Simulation summary

crystal & space group & case & method & remark & result \\
\hline
V2N & P-31m & H trapped at a vacancy of N, the lowest of the inequivalent N sites, H next to 6 V & RPBE on rescaled r2SCAN geometries & not checked against measurements & interstitial H–vacancy binding energy without zero-point correction (positive = attractive) 0.57 eV; H–vacancy binding energy (relative to interstitial H, positive for attraction, with r2SCAN ZPE correction) 0.56 eV \\
clean TiSi$_2$(001) with the C54 structure & - & reaction Hf(NMe2)4 → Hf(NMe2)3* + NMe2* (Hf(NMe2)4 = tetrakis(dimethylamido)hafnium) at a full inhibitor layer of pyridine (bound by pyridine → C5H4N* + H*; 3.8 per nm²), A = 1.57 nm² per cell & rev-vdW-DF2//r2SCAN+rVV10 & not checked against measurements; the inhibitors move aside, over an unknown barrier; the slab has a lower form & ΔE$_{rxn}$ (separated reactants → adsorbed products) 1.05 eV \\
aqueous cleavage of the Si-O bond of Si(CH2Cl)(OH)2-OSiH3 (a cluster model of a low-k film or a silane's monolayer) by acid hydrolysis with H3O⁺ & - & explicit solvation by 3 further H2O, 1 mol dm⁻³ etchant, by an associative mechanism & PBE0-D3(BJ)/SMD//B3LYP-D4 & this method missed its lab check; probably too high, as the hydronium must stay beside the bond & Gibbs energy of activation at 25 °C taken as the largest increase from the reactants or any preceding minimum 92.5 kJ/mol; common logarithm of the transition-state theory (TST) rate per bond per second in 1 molar etchant at 25 °C -3.4 \\
gas-phase reaction ZrCp(NMe2)3 + HF → ZrF(NMe2)3 + CpH & - & - & transition-state theory on ωB97M-V//PBE0-D3(BJ) & not checked against measurements; the barrier from the reactants' complex may be much higher & log10 of the pseudo-first-order rate coefficient (s⁻¹) at 200 °C under 100 Pa of the co-reactant -1.3; log10 of the pseudo-first-order rate coefficient (s⁻¹) at 300 °C under 100 Pa of the co-reactant -0.6; log10 of the pseudo-first-order rate coefficient (s⁻¹) at 400 °C under 100 Pa of the co-reactant -0.1 \\